AM05 predicts that Nb3Al5 [Fmm2] has an E$_{form}$ of -0.17 eV atom⁻¹.
PBEsol gives Ni$_{6}$SnW [No. 123] an E$_{form}$ of -0.14 eV atom⁻¹.
MACE-MPA-0 (machine-learned potential) gives CaFe$_{2}$NSi$_{2}$ [No. 139] an E$_{form}$ of -0.60 eV atom⁻¹.
BLYP gives Hf5Pd [P4/mmm] an E$_{form}$ of -0.23 eV atom⁻¹.
HSE06 gives TiSiO4 [P63mc] an E$_{form}$ of -3.04 eV atom⁻¹.
optB86b-vdW predicts that Hf3CP2 [Immm] has an E$_{form}$ of -1.14 eV atom⁻¹.
r²SCAN predicts that Ba$_{2}$PbZn [No. 225] has an E$_{form}$ of -0.52 eV atom⁻¹.
r2SCAN+SOC gives GeTi$_{2}$ [No. 129] an E$_{form}$ of -0.65 eV atom⁻¹.
r²SCAN predicts that PbSiGe2 [Pmm2] has an E$_{form}$ of 0.23 eV atom⁻¹.
PBEsol predicts that BaCaOTe [No. 186] has an E$_{form}$ of -2.10 eV atom⁻¹.
When Se2Si (phase not stated) is measured, the formation enthalpy is -177.6 kJ/mol (single crystal, 298.15 K, fluorine combustion calorimetry). r²SCAN gives Se$_{2}$Si [No. 92] an E$_{form}$ of -0.11 eV atom⁻¹.
N12 predicts that Na6OTe2 [Fm-3m] has an E$_{form}$ of -0.84 eV atom⁻¹.
MS2 predicts that H$_{4}$MgPt [No. 71] (remark: doubtful: it includes the strain energy of another functional's geometry) has an E$_{form}$ of -0.24 eV atom⁻¹.
SCAN predicts that VGeBi [I4mm] has an E$_{form}$ of 0.20 eV atom⁻¹.
PBEsol gives NiY$_{2}$Zn [No. 38] an E$_{form}$ of -0.35 eV atom⁻¹.
r²SCAN gives CaCs$_{2}$SSe$_{3}$Zn$_{2}$ [No. 8] an E$_{form}$ of -1.42 eV atom⁻¹.